First-principles data

compound	symmetry	case	theory	remark	result
NiWB2	Pm	-	r²SCAN+rVV10	-	density of electronic states g(E) within roughly 0.4 eV on either side of the Fermi level 0.360 states/eV per atom; ΔH_mix relative to WB (Cmcm) and NiB (Cmcm) 65.70 meV atom⁻¹
Mg5S3Se2	Cm	-	DFT-PBEsol	-	computed direct gap E_g,dir 2.749 eV
Ba3HfSnPbO9	P3m1	at the lattice parameters of Ba3HfTiSnO9	mBJ	-	computed band gap 3.62 eV
Ge3C	P3m1	-2.4% (10-10) biaxial strain	DFT (LDA)	-	computed band gap 0.00 eV
Hg2Cu3S3Te2	R3m	-	DFT-r2SCAN	-	formation energy -0.14 eV per atom
ordered Cu3Se1.5S0.5	R3	-	MACE-MPA-0 (machine-learned potential)	-	bulk elastic modulus 55 GPa
SrPbMo2O8	I-4	-	DFT-HSE06	doubtful: it includes the strain energy of another functional's geometry	ΔH_mix relative to PbMoO4 (I41/a) and SrMoO4 (I41/a) -0.417 meV atom⁻¹
MgTiF6 (magnesium fluorotitanate)	Fm-3m	-	GLLB-SC	-	computed direct gap E_g,dir 7.874 eV
Ca2Au	I4/mmm	-	optB88-vdW	without LO-TO splitting	highest optical phonon frequency at Γ 201 cm^-1
Ge2Si	I41/amd	-1% (110) biaxial strain	DFT-HSE06	-	computed direct gap E_g,dir 0.979 eV
CaNi4S8	R-3m	-	HSE03	-	volume per atom 19.7 Å3/atom
NbRh2Hg	I4/mmm	+2% biaxial strain in the (001) plane	HSE12	-	lowest optical-branch frequency at the BZ center (negative for an imaginary mode) 98.53 cm^-1